{"compound": "AtCl3", "space_group": "Cmc21", "method": "HSE06+D3", "remark": "doubtful: it relaxed to a cell whose proportions differ from the given one's by over 8%", "computed smallest direct gap [eV]": 2.526}
{"compound": "NbAs (niobium arsenide)", "space_group": "I41md, tetragonal", "system": "-2% biaxial strain in the (110) plane", "method": "DFT (LDA)", "energy relative to the unstrained cell [meV/atom]": 18.84, "mean in-plane stress, positive in tension [GPa]": -9.427}
{"compound": "In2AuPd", "space_group": "P-3m1, trigonal", "system": "+3% biaxial strain in the (0001) plane, other dimensions held", "method": "DFT-PBEsol", "remark": "without LO-TO splitting", "highest zone-center phonon [cm⁻¹]": 187}
{"compound": "Ag2CuC3N3SeS2", "space_group": "Cm, monoclinic", "method": "DFT (LDA)", "hole mass (harmonic mean over directions) [m_e]": 0.564, "energy of mixing from CuAg2C3N3S3 and CuAg2C3N3Se3 in the Cm structure [meV/atom]": -1.362}
{"compound": "In4I2BrCl", "space_group": "Cm, monoclinic", "method": "DFT-PBEsol", "shear modulus (Hill average) [GPa]": 6.45, "Young's modulus (Hill average) [GPa]": 16.88, "highest zone-centre vibration of the computed cell [cm⁻¹]": 198.1, "energy of mixing from In2IBr and In2ICl in the P-1 structure [meV/atom]": 1.464, "Poisson's ratio (Hill average)": 0.308, "longitudinal speed of sound in a polycrystal [km/s]": 2.256}
{"compound": "Ni2LaP2", "space_group": "I4/mmm, tetragonal", "method": "DFT-HSE06", "density of states within about 0.4 eV of the Fermi level [states/eV per atom]": 0.279}
{"compound": "Hf2Ge", "space_group": "I4/mcm, tetragonal", "system": "+1% uniaxial strain along [110]", "method": "DFT-r2SCAN", "density of states within about 0.2 eV of the Fermi level [states/eV per atom]": 0.318, "energy relative to the unstrained cell [meV/atom]": 1.303, "uniaxial stress, positive in tension [GPa]": 2.181}
{"compound": "CaS3 (calcium trisulfide)", "space_group": "Aea2, orthorhombic", "system": "-0.75% biaxial strain in the (001) plane", "method": "DFT-r2SCAN", "lowest optical phonon at the zone centre (negative if imaginary) [cm⁻¹]": -34.12}